At the r²SCAN+rVV10 level, the reaction Ru(tmm)(CO)3 → Ru(tmm)(CO)2* + CO (Ru(tmm)(CO)3 = tricarbonyl(trimethylenemethane)ruthenium) at a full inhibitor layer of HCOOH (bound by HCOOH + OH* → CHO2* + H2O; 1.4 per nm²) on methyl-terminated amorphous SiO2 with residual OH (2.8 Si-CH3 and 1.4 OH per nm²), a model of SiOCH (lateral cell area: 1.45 nm²) (remark: not checked against measurements; an unconfirmed saddle; one patch of a glass that a learned potential made; the slab may have a lower form) shows a transition-state energy referenced to the reactants at infinite separation of 1.26 eV, an activation energy Ea referenced to the adsorbed state of 1.78 eV and a TS energy on the inhibited surface relative to that on the uninhibited surface, each at its best site of 0.06 eV.